Calculations on the (110) face of double perovskite Ba₂MnWO₆ (outermost layer 2 O, subsurface Ba₂MnWO₂, from the bulk band edges) with r²SCAN+U yield an electron affinity χ of 2.76 eV.
Calculations on the (11-20) surface of Na6MnO4 [P63mc] (ending in Na (out of NaO) over O (out of NaO) and Na, from the bulk band edges) with HSE06 yield an electron affinity χ of 0.39 eV.
Calculations on the (0001) face of cesium copper tin fluoride (Cs₂Cu₃SnF₁₂) [R-3m] (outermost layer 3 F, subsurface 3 Cu, from the bulk band edges) with r2SCAN yield an electron affinity χ of 5.12 eV.
With HSE06, we obtain for the (100) face of cotunnite-type CaH₂ [Pnma] (outermost layer H, subsurface H and Ca, from the bulk band edges) an electron affinity χ of 1.84 eV.
Calculations on the (11-21) face of LiEu₄(CN₂)₃I₃ [P6₃/mmc] (outermost layer N, subsurface I, from the bulk band edges) with r2SCAN yield an electron affinity χ of 2.40 eV.
Calculations on the (210) face of MnSb₂O₄ [P4₂/mbc] (outermost layer half a plane of Mn, subsurface SbO₂, from the bulk band edges) with r²SCAN+U yield an electron affinity χ of 2.79 eV.
With HSE06, we obtain for the (101) surface of Rb2PdH4 [P42/mnm] (ending in Rb over 2 H, from the bulk band edges) an electron affinity χ of 0.68 eV.
With HSE06, we obtain for the (001) face of strontium platinum hafnium oxide (Sr₂PtHfO₆) [P2₁/c] (outermost layer 2 O, subsurface PtHf, from the bulk band edges) an electron affinity χ of 2.50 eV.